Calculated properties

Calculations on ScGaAlN$_3$ (space group I4mm, No. 107) with PET-OMat-S (machine-learned potential) yield an elastic constant C44 of 180.9 GPa, a Poisson's ratio (Hill average) of 0.223, a longitudinal speed of sound in a polycrystal of 8.885 km/s, a transverse speed of sound in a polycrystal of 5.303 km/s and an elastic Debye temperature of 809.8 K.
Calculations on K$_2$GeCl$_6$ (space group I4/m, No. 87) with DFT (LDA) (remark: doubtful: it includes the strain energy of another functional's geometry) yield a formation energy of -1.56 eV/atom.
With PBEsol+D3(BJ), we obtain for SrInP (space group P3m1) a volume of 26.3 Å³/atom.
Calculations on GaB$_2$As$_3$ (space group Imm2, No. 44) with DFT-r2SCAN yield a formation energy of -0.10 eV/atom.
With r²SCAN+D3(BJ), we obtain for MgZn2Cl6 (space group C2/m) (remark: doubtful) a hole mass (harmonic mean over directions) of 1.526 m_e.
With MACE-MPA-0+D3(BJ) (machine-learned potential), we obtain for Ca$_2$SrBr$_6$ (space group P$\bar{6}$2m, No. 189) a volume of 27.9 Å³/atom.
Calculations on Cu$_2$In$_2$S$_3$Te (space group C2, No. 5) (+3.6% shear deformation between [100] and [010]) with DFT-PBEsol yield a lowest optical phonon at the zone centre (negative if imaginary) of 63.56 cm⁻¹.
Calculations on Au2In7Sn (space group P1) with DFT-r2SCAN yield a formation energy of -0.15 eV/atom.
With HSEsol, we obtain for NaLiHgF6 (space group P312) a volume of 13.2 Å³/atom.
With TM, we obtain for Mg$_2$CdTeSe$_2$ (space group Cc, No. 9) an energy of mixing from Mg2CdTe3 and Mg2CdSe3 in the Cc structure of 13.43 meV/atom.
With DFT-r2SCAN, we obtain for AcGaF$_6$ (space group R$\bar{3}$m, No. 166) (under 8 GPa pressure) a volume of 12.0 Å³/atom.
Calculations on Na$_3$Ir$_3$SeS$_5$ (space group Cm, No. 8) with DFT-HSE06 yield a highest zone-centre vibration of the computed cell of 363.1 cm⁻¹ and an energy of mixing from NaIrS2 and NaIrSe2 in the R-3m structure of 6.597 meV/atom.